Ga$_{5}$Al in I4/mcm
functional: r2SCAN
absorption cross section per particle volume (C$_{abs}$/V) for a small sphere immersed in water, 400 to 700 nm: 3.4 μm²/μm³
absorption cross section per particle volume (C$_{abs}$/V) for a small sphere immersed in water, 700 to 1350 nm: 1.0 μm²/μm³

Pr3Ni4Ge4 in Immm
functional: r2SCAN
absorption cross section per particle volume (C$_{abs}$/V) for a small sphere immersed in water, 400 to 700 nm: 20 μm²/μm³
absorption cross section per particle volume (C$_{abs}$/V) for a small sphere immersed in water, 700 to 1350 nm: 7.5 μm²/μm³